Calculated properties

Cl₂NbS₂ in C2/m, No. 12, -2.4% strain applied along the [001] axis by GGA-PBE => calculated band gap 1.32 eV [observed: unstrained Cl2NbS2 (C2/m): band gap 1.89 eV (single crystal, 298 K, indirect, optical absorption)]